First-principles data

Formula & Case & Functional & Remark & Result \\
\hline
InGaZnO4:Ta (R3m) at a doping concentration of 4.9×10²⁰ cm⁻³ (4% of Ga replaced) & layered Ga/Zn ordering, periodically repeated neutral impurities, r2SCAN lattice of the pure host crystal, spin-orbit coupling not included & r2SCAN & the same calculation in HSE06 missed its lab check & EF − EV 2.856 eV; blue shift of the absorption edge 1.114 eV; electron effective mass from the plasma frequency 0.419 m₀; bare plasma energy 1.80 eV \\
a-In–Ga–Zn–O with cation ratio In:Ga:Zn = 1:1:4 & O atom (of a hydroxyl; neighbours Zn at 2.03 Å (which has 5 O), Zn at 2.06 Å (4 O), In at 2.33 Å (6 O); H at 0.997 Å; 1.0 Å from the defect) at interstitial H (charge +1; as a hydroxyl; nearest metals Zn at 2.4 Å, In at 2.5 Å, Zn at 2.5 Å, In at 2.6 Å and Zn at 2.7 Å), 1 eV smearing, energy calibration from the experimental ZnO peak position & LAK with a full core hole on r2SCAN geometries & not checked against measurements; a learned potential made the glass; includes a lasting rearrangement of the glass & X-ray absorption cross section at the single peak of the oxygen K edge 1.70 Mb \\
N-substituted o-HfO2 (Pca2₁, polar) with N on 3.12% of anion sites and compensating vacancies on 1.56% of O sites & 0% biaxially strained single-domain (001) film, Hf32O61N2 cell, axes 1 and 3 along the long axis and the fluorite-referenced polarization, respectively & r2SCAN+rVV10 & - & e33^clamped-ion 0.59 C m⁻²; internal-strain term of e33 -1.69 C m⁻²; unrelaxed-ion elastic constant C33 456 GPa \\
a-In–Ga–Zn–O with cation ratio In:Ga:Zn = 5:1:6 & In atom (bonded to 5 O; 3.93 Å from the defect) at an O vacancy (charge +2; the missing O was bonded to 1 In, 1 Ga and 2 Zn; nearest metals Zn at 1.9 Å, Zn at 2.2 Å, Ga at 2.4 Å, In at 2.6 Å and Zn at 3.1 Å) & r2SCAN & such values missed their lab check, which had only other elements; a learned potential made the glass & ¹¹⁵In C_Q -282 MHz; quadrupolar asymmetry 0.42 \\